Formula, Symmetry, Case, Theory, Result
CI5NS2, P-1, -, r2SCAN+D3(BJ), volume per atom 37.0 Å³/atom
zinc-blende NbN, -, under an applied pressure of 1.5 GPa, WC, mean density of states in a window of roughly ±0.2 eV centred on EF 0.695 states/eV per atom; Fermi velocity averaged over the Fermi surface 3.811 10⁵ m/s
Pd3Nb4, "P6/mmm, no. 191", -, r2SCAN meta-GGA, volume per atom 16.7 Å³/atom
MnHfTe4, "P-3m1, no. 164", -, MGGAC, mean density of states in a window of roughly ±0.2 eV centred on EF 0.308 states/eV per atom; spin polarization ratio near the Fermi energy 71.75 %; largest atomic spin magnetic moment 3.743 Bohr magnetons